Computed values

According to harmonic transition-state theory on optB88-vdW//rev-vdW-DF2, the reaction MoO2(acac)2* → MoO(acac)2* + O* on Mo(321) precovered with 5.4 CH3 per nm² (1.67 nm² cell, acac: acetylacetonate) (remark: the same calculation in rev-vdW-DF2 missed its lab check on clean surfaces' barriers; the barrier may be far too high, as the path may not begin at the reactant's lowest pose; the layer rearranges into a higher form than its reference, and a lower one may exist; the search may have missed a lower arrangement of the layer; may be too fast, as any rise to the separated fragments isn't counted) has a decadic logarithm of the reactive sticking coefficient at 300 °C in the absence of blocking by the layer of 0.0.
At the harmonic transition-state theory on rev-vdW-DF2 level, the BH3* → BH2* + H* step on an Ru(0001) slab with 3.1 Me-amd per nm² already adsorbed (1.59 nm² cell, Me-amd: N,N'-dimethylacetamidinate) (remark: this method missed its lab check on clean surfaces' barriers; any barrier to entering the layer is left out) shows a decadic logarithm of the reactive sticking coefficient at 300 °C in the absence of blocking by the layer of 0.0.
According to harmonic transition-state theory on RPBE//rev-vdW-DF2, bond scission in HCOOH* to give HCO* and OH* on Rh(211) with a pre-existing CH2CHCH2 adlayer of density 2.8 nm⁻² (1.07 nm² cell) (remark: the layer rearranges into a higher form than its reference, and a lower one may exist; any barrier to entering the layer is left out) has a decadic logarithm of the reactive sticking coefficient at 300 °C in the absence of blocking by the layer of -14.6.
At the harmonic transition-state theory on optB88-vdW//rev-vdW-DF2 level, the reaction (CH3)2NNH2* → N(CH3)2* + NH2* on Ir(111) precovered with 1.9 (MeCp) per nm² (1.61 nm² cell) (remark: the same calculation in rev-vdW-DF2 missed its lab check on clean surfaces' barriers; any barrier to entering the layer is left out; may be too fast, as any rise to the separated fragments isn't counted) shows a decadic logarithm of the reactive sticking coefficient at 300 °C in the absence of blocking by the layer of 0.0.